First-principles data

rhombohedral RbSmS₂(112̄0) on top of orthorhombic YCuS₂(001) by r²SCAN+rVV10 with HSE06 band edges (remark: 4f levels left out) -> valence-band edge of RbSmS₂ above that of YCuS₂ -0.07 eV, conduction-band edge of RbSmS₂ above that of YCuS₂ 0.37 eV
Sn(100) on AlN(10−10) (wurtzite structure) by r²SCAN+rVV10 -> interface spacing 2.40 angstrom
Pt(111) on TaN(10−10) (tungsten carbide structure) by r²SCAN+rVV10 -> interface spacing 1.99 angstrom
In0.875Ga0.125As0.4375Sb0.5625/Al0.9375Ga0.0625Sb on InAs0.5Sb0.5(001) by HSE06 + SOC (remark: a layer has next to no gap) -> conduction-band edge of Al₀.₉₃₇₅Ga₀.₀₆₂₅Sb above that of In₀.₈₇₅Ga₀.₁₂₅As₀.₄₃₇₅Sb₀.₅₆₂₅ 1.035 eV, valence-band edge of In₀.₈₇₅Ga₀.₁₂₅As₀.₄₃₇₅Sb₀.₅₆₂₅ above that of Al₀.₉₃₇₅Ga₀.₀₆₂₅Sb 0.147 eV, calculated energy gap of In₀.₈₇₅Ga₀.₁₂₅As₀.₄₃₇₅Sb₀.₅₆₂₅ 0.030 eV, calculated energy gap of Al₀.₉₃₇₅Ga₀.₀₆₂₅Sb 1.211 eV
PdCu3 on α-Ga2O3(0001) by r²SCAN with HSE06 band edges (remark: this method failed its lab check) -> φBn 1.75 eV, φBp 2.87 eV
In/InAlAs₂(001) metal-semiconductor junction by r²SCAN with HSE06 band edges (remark: this method failed a lab check: a barrier's change between two contacts on one III–V crystal; this method failed a lab check: a barrier's change between two nitrides or other such compounds on Si or Ge) -> φBn 0.72 eV, φBp 0.64 eV
rhombohedral CaMgC₂O₆(101̄4) deposited on monoclinic La₂SiO₅(101̄) by r²SCAN+rVV10 -> work of separation 0.96 J m-2, shortest nearest-neighbour distance across the interface 2.12 angstrom, dipole potential step across the interface 0.58 eV
a-LaTaO₄/1L-MoSe₂ insulator-semiconductor interface by dielectric-dependent PBE0 (remark: a learned potential made the glass; this method failed its lab check) -> calculated insulator band gap 5.797 eV
Ni₃B/Si(110) metal-semiconductor junction by r2SCAN meta-GGA -> interface energy E_int -0.04 J m-2
a-La₀.₆Ta₀.₄O₁.₃₈N₀.₃₅/GaN insulator-semiconductor interface by dielectric-dependent PBE0 (remark: a learned potential made the glass) -> calculated insulator band gap 4.500 eV
In(001)/1L-phosphorene contact by r²SCAN+rVV10 -> work of adhesion W_adh for rigid separation 0.450 J m-2, interface distance d 3.146 angstrom, contact work function 4.052 eV, E_vac(with sheet) − E_vac(without sheet) 0.295 eV
tetragonal Ti₂N(110) on a trigonal Er₂O₂Se(011̄1) substrate by r²SCAN+rVV10 with HSE06 band edges (remark: this method failed a lab check: a barrier's change between two metals on one substrate; 4f levels left out) -> φBn 0.31 eV, φBp 2.66 eV
cubic Rb₂PbCl₆(100) on top of triclinic HfZrO₄(001) [baddeleyite (001)] by r²SCAN+rVV10 with HSE06 band edges -> valence-band edge of Rb₂PbCl₆ above that of HfZrO₄ -0.31 eV, conduction-band edge of Rb₂PbCl₆ above that of HfZrO₄ -3.40 eV
Pd₂Ga/ZnO(0001̄) metal-semiconductor junction by r²SCAN with HSE06 band edges (remark: this method failed its lab check) -> φBn 0.42 eV, φBp 2.08 eV
monolayer α-In2Se3 (tetrahedral In down) on Ru(11-20) by r²SCAN+rVV10 with HSE06 band edges (remark: the sheet didn't stay whole; this method failed a lab check: a barrier's change between two contacts, against spectra) -> φBn 0.21 eV, φBp 1.328 eV
NiGa/c-BN(110) metal-semiconductor junction by r2SCAN meta-GGA -> interface energy E_int 3.70 J m-2